PBEsol run on HfSiO4 (hafnium orthosilicate) (space group Fmmm), (100) in-plane biaxial strain of +1.2% finished: maximum distance from Hf to its first-shell neighbors = 1.946 Å, strain perpendicular to the (100) plane = -1.301 %
CHGNet 0.3.0 (machine-learned potential) run on Ca2PI (space group R-3m), -1.2% [11-20] uniaxial strain finished: strain energy per atom = 0.469 meV per atom, uniaxial normal stress (compression negative) = -0.398 GPa
PBE run on ZrTa2WC4 (space group Cmmm), +3% biaxial strain in the (010) plane finished: DOS near E_F (about ±0.2 eV) = 0.337 states/eV per atom, strain energy per atom = 44.44 meV per atom, average in-plane stress (tensile positive) = 19.62 GPa
PBEsol run on ordered CuIn0.5Ga0.5O2 (space group P-3m1) finished: a = 3.136 Å, c = 11.52 Å, ρ = 6.358 g cm⁻³, avg. NN distance r_NN = 1.895 Å
PET-OMat-S (machine-learned potential) run on ordered Ba0.5Sr0.5TiO3 (space group Fm-3m), -1.6% [001] uniaxial strain finished: average volume per atom = 12.6 Å³ per atom
PBE run on ordered YSc1.5In0.5N3 (space group C2/m) finished: ρ = 5.510 g cm⁻³, avg. NN distance r_NN = 2.279 Å, a = 5.772 Å, unit-cell parameter b = 9.923 Å, c = 5.720 Å, cell angle beta (conventional cell) = 109.8 deg
r2SCAN run on TaSbO5 (space group I4mm) finished: electron effective mass m* = 0.94 m_e
PBEsol run on ordered Mg0.5Zn0.5O (space group Pmc2_1), -2% [100] uniaxial strain finished: maximum distance from O to its first-shell neighbors = 1.980 Å, mean transverse normal strain = 0.722 %